Computed values

ZrSe2 (space group No. 187) | r2SCAN+D3(BJ) | average volume per atom: 25.7 Å³ per atom
Re3HfS4Te4 (space group No. 160), Te_Re^0, 24-atom cell | optB88-vdW | D(E) averaged from about 0.4 eV below to about 0.4 eV above EF: 0.471 states/eV per atom
Ta2WAlC2 (space group P3m1), Hf substituting for Ta (site 3 of 4), 1 in 16 | HSE (remark: doubtful: it includes the strain energy of another functional's geometry) | substitution energy: -0.74 eV
(1 0 0) Al2GaInO6 surface (space group No. 15), 8.0 Å film | HSE | average nearest-neighbor distance: 1.810 Å | extent of the slab's atomic coordinates along the surface normal: 7.090 Å | minimum distance between any two atoms: 1.702 Å
Hf2S2SeTe (space group Pm) | r2SCAN+D3(BJ) (remark: doubtful: the gap is so narrow that the bands may be crossed or inverted) | calculated minimum direct band gap: 0.313 eV
SnCuO3 (space group No. 51) | TM (remark: doubtful: it includes the strain energy of another functional's geometry) | E_f: -1.13 eV per atom
(0 1 0) Au2Ba8P surface (space group No. 12), 9.9 Å film | GGA-PBEsol | calculated VBM–CBM gap: 0.00 eV
(11-20) ordered Hf0.5Ti0.5N surface (space group No. 194), 6.1 Å film | mBEEF | workfunction: 3.51 eV
Ca2LaCu (space group P4mm), (110) surface, 5.1 Å film | GGA-PBEsol | workfunction: 2.82 eV
(11-20) AlGa4PSb4 surface (space group No. 160), 6.4 Å film | GGA-PBEsol | EA: 4.79 eV
Sn4Au3Ba2As (space group No. 115) | TASK | D(E) averaged from about 0.4 eV below to about 0.4 eV above EF: 0.345 states/eV per atom
CuZr2P (space group No. 38) | r²SCAN | D(E) averaged from about 0.4 eV below to about 0.4 eV above EF: 0.575 states/eV per atom